one iridium atom on an unsupported 1H-MoS2 monolayer with two neighbouring columns of sulfur removed
functional: r2SCAN+rVV10
remark: not checked against measurements; assumes that the spin changes freely; leaving the opening costs more
barrier to pass through the sheet from its deepest site: 0.82 eV